Calculated properties

Q: What does PBEsol give for the band of the skeletal bend at Si bonded to two C, N and O (2 modes per cell) at the reacting site after the step O-H* + SiMe2(NMe2)2 → O-SiMe2(NMe2)* + HNMe2 on hydroxylated (1̄11) face of monoclinic-phase HfO₂ with singly coordinated OH at 2.3 nm⁻² and bridging OH at 2.3 nm⁻² (1.3 nm² per periodic cell) (remark: such values missed their lab check in r2SCAN+rVV10; the product may have lower forms; less sure, as it couples to atoms that were held)?
A: The harmonic band position averaged over modes with intensities as weights is 349 1/cm.